The (0001) surface of NdPt2B (P6222) (ending in B over NdPt2 and, on the other side, ending in NdPt2 over B) was studied in r²SCAN, where its mean surface energy equals 1.64 J/m² and its mean tensile surface stress averaged over directions equals 0.6 N/m. Within r²SCAN, Mn₂CrGeC(101) (I4/mcm, #140) (terminated by half a layer of C, with Mn beneath) is found to have a mean surface energy of 1.75 J/m² and a mean tensile surface stress averaged over directions of 0.0 N/m. Within r²SCAN, the (10-10) surface of Y5In3 (P63/mcm) (ending in YIn over Y and, on the other side, ending in Y over Y and In) is found to have a mean surface energy of 1.09 J/m² and a mean tensile surface stress averaged over directions of 0.4 N/m. IrLa₄O₇(302̄) (C2/m, #12) (terminated by LaO₃ (out of La₂IrO₇), with La, La₂IrO₅ (out of La₂IrO₇) and La beneath and, on the other side, terminated by 2 O (out of La₂IrO₇), with La, LaIrO₄ (out of La₂IrO₇) and La beneath) was studied in r²SCAN, where its mean surface energy equals 0.99 J/m² and its mean tensile surface stress averaged over directions equals 1.7 N/m. Within r²SCAN, AlSrGe(0001) (P6̄m2, #187) (AlGe-terminated, with Sr beneath and, on the other side, Sr-terminated, with AlGe beneath) is found to have a mean surface energy of 0.87 J/m² and a mean tensile surface stress averaged over directions of 1.1 N/m. The (0001) surface of PdCrO2 (R-3m) (ending in Pd over O and, on the other side, ending in O over Cr) was studied in r²SCAN, where its mean surface energy equals 1.86 J/m² and its mean tensile surface stress averaged over directions equals 1.7 N/m. Within r²SCAN, NiDySb₂(001) (P4/nmm, #129) (Dy-terminated, with Sb beneath and, on the other side, terminated by 2 Sb, with Dy beneath) is found to have a mean surface energy of 0.85 J/m² and a mean tensile surface stress averaged over directions of 1.0 N/m. Al₂IrRhFe₂Ti₂(001) (P4̄m2, #115) (FeRh-terminated, with TiAl beneath and, on the other side, TiAl-terminated, with FeIr beneath) was studied in r²SCAN, where its mean surface energy equals 3.20 J/m² and its mean tensile surface stress averaged over directions equals 3.2 N/m. In₂Sr₅P₆(100) (Pbam, #55) (P-terminated, with Sr beneath and, on the other side, Sr-terminated, with P and P beneath) was studied in r2SCAN+rVV10, where its mean surface energy equals 1.20 J/m² and its mean tensile surface stress averaged over directions equals 0.0 N/m. cubic double perovskite OsCaBa₂O₆(100) (terminated by half a layer of O, with 2 Ba beneath and, on the other side, terminated by half a layer of O, with CaOsO₄ beneath) was studied in r²SCAN, where its mean surface energy equals 1.12 J/m² and its mean tensile surface stress averaged over directions equals 0.9 N/m. Within r²SCAN, the (100) surface of Mg3Ir3Si8 (F-43m) (ending in half a plane of Mg over 4 Si and, on the other side, ending in half a plane of Mg over 2 Si) is found to have a mean surface energy of 1.48 J/m² and a mean tensile surface stress averaged over directions of 0.2 N/m. Within r²SCAN, Sn₂GaInBa₃(001) (Imm2, #44) (Ba-terminated, with Sn and Ga beneath and, on the other side, Ba-terminated, with Sn and In beneath) is found to have a mean surface energy of 0.30 J/m² and a mean tensile surface stress averaged over directions of 0.6 N/m. The (11-20) surface of Sc7Cl12 (R3) (ending in Cl over Cl and Cl) was studied in r²SCAN, where its mean surface energy equals 0.19 J/m² and its mean tensile surface stress averaged over directions equals 0.0 N/m. Ti₂La₅O₁₂(100) (C2/m, #12) (terminated by 4 O, with 2 La beneath and, on the other side, LaTi₂O₄-terminated, with 4 O beneath) was studied in r²SCAN, where its mean surface energy equals 0.92 J/m² and its mean tensile surface stress averaged over directions equals 0.3 N/m. The (101) surface of Mn6Ga2C (P4/mmm) (ending in MnGa over 2 Mn and, on the other side, ending in Mn2C over MnGa) was studied in r²SCAN, where its mean surface energy equals 1.89 J/m² and its mean tensile surface stress averaged over directions equals 0.9 N/m. Within r²SCAN, C15b Laves phase SnCu₄Mg(111) (Sn-terminated, with Cu beneath and, on the other side, terminated by 3 Cu, with Mg beneath) is found to have a mean surface energy of 1.41 J/m² and a mean tensile surface stress averaged over directions of 1.5 N/m. Ni₂Ce₃B₂N₃(001) (I4/mmm, #139) (N-terminated, with Ce beneath and, on the other side, CeN-terminated, with N beneath) was studied in r²SCAN, where its mean surface energy equals 0.97 J/m² and its mean tensile surface stress averaged over directions equals 1.8 N/m. Within r²SCAN, the (110) surface of ZnAl2S4 (I-4) (ending in half a plane of AlS2 over ZnAlS2) is found to have a mean surface energy of 0.81 J/m², a filled surface states above valence top of 1.17 eV, an empty surface states below conduction bottom of 0.12 eV and a mean tensile surface stress averaged over directions of 0.0 N/m. Al₂Ag₂TeS₃(001) (C2, #5) (S-terminated, with Al beneath and, on the other side, Ag-terminated, with Te beneath) was studied in r²SCAN, where its mean surface energy equals 0.38 J/m² and its mean tensile surface stress averaged over directions equals 0.2 N/m. Within r²SCAN, NiTa₄P(100) (P4/mcc, #124) (P-terminated, with Ta beneath and, on the other side, Ta-terminated, with Ta and Ni beneath) is found to have a mean surface energy of 2.78 J/m² and a mean tensile surface stress averaged over directions of 3.0 N/m. ordered Hf₀.₅Zr₀.₅Zn₃(101̄1) (P6̄m2, #187) (ZrZn-terminated, with HfZn beneath and, on the other side, terminated by 2 Zn, with 2 Zn and HfZn beneath) was studied in r²SCAN, where its mean surface energy equals 1.71 J/m² and its mean tensile surface stress averaged over directions equals 1.9 N/m. TaSe₅(041) (Cmcm, #63) (Se-terminated, with Se, Ta, 2 Se, Se and 2 Se beneath and, on the other side, Se-terminated, with Se, Se, Ta, Se, 2 Se, Se and 2 Se beneath) was studied in r2SCAN+rVV10, where its mean surface energy equals 0.25 J/m² and its mean tensile surface stress averaged over directions equals 0.2 N/m. Within r2SCAN+rVV10, ordered GeSe₀.₂₅S₀.₇₅(001) (Pm, #6) (S-terminated, with Ge, Ge, S and S beneath and, on the other side, Se-terminated, with Ge beneath) is found to have a mean surface energy of 0.15 J/m² and a mean tensile surface stress averaged over directions of 0.2 N/m. FeSeS(001) (Pmn2₁, #31) (S-terminated, with Fe beneath and, on the other side, Se-terminated, with Fe beneath) was studied in r²SCAN, where its mean surface energy equals 1.49 J/m² and its mean tensile surface stress averaged over directions equals 1.6 N/m. GaAuMg₂La(101) (I4mm, #107) (Mg-terminated, with Au beneath and, on the other side, La-terminated, with Mg beneath) was studied in r²SCAN, where its mean surface energy equals 1.09 J/m² and its mean tensile surface stress averaged over directions equals -0.4 N/m. Within r²SCAN, ordered Zr₁.₅Ti₀.₅Bi(101) (Immm, #71) (terminated by half a layer of Bi, with Zr beneath) is found to have a mean surface energy of 1.35 J/m² and a mean tensile surface stress averaged over directions of 1.3 N/m. Within r²SCAN, the (10-11) surface of V4GaAlN2 (P-6m2) (ending in half a plane of N over Ga and, on the other side, ending in half a plane of N over Al) is found to have a mean surface energy of 1.98 J/m² and a mean tensile surface stress averaged over directions of 1.4 N/m. Within r²SCAN, In₅S₇(001) (C2/m, #12) (S-terminated, with In and S beneath and, on the other side, S-terminated, with In beneath) is found to have a mean surface energy of 0.24 J/m² and a mean tensile surface stress averaged over directions of 0.6 N/m. The (001) surface of Gd2Re3B6 (C2/c) (ending in half a plane of Re over Gd) was studied in r²SCAN, where its mean surface energy equals 2.68 J/m² and its mean tensile surface stress averaged over directions equals 1.6 N/m. Within r²SCAN, the (110) surface of ZrNb5 (Cmmm) (ending in Zr over Nb and, on the other side, ending in Nb over Nb and Nb) is found to have a mean surface energy of 2.25 J/m² and a mean tensile surface stress averaged over directions of 2.3 N/m. ordered InSb₀.₇₅As₀.₂₅(111) (P4̄3m, #215) (terminated by 3 In, with Sb₃As beneath and, on the other side, In-terminated, with Sb₃As beneath) was studied in r2SCAN+rVV10, where its mean surface energy equals 0.78 J/m² and its mean tensile surface stress averaged over directions equals 1.1 N/m. Within r2SCAN+rVV10, Zn₂HgSe₃(101) (Cc, #9) (Se-terminated, with HgZn₂Se beneath) is found to have a mean surface energy of 0.46 J/m² and a mean tensile surface stress averaged over directions of 0.4 N/m.